Measurements on bulk TlCl (CsCl structure, Pm-3m) find a smallest direct gap of 3.41 eV (4.2 K, X6+ to X6-). HSE06 hybrid DFT gives the (001) facet of thallium chloride (TlCl) (space group Fm-3m) (film 12.7 angstroms in thickness) a calculated smallest direct gap of 3.927 eV.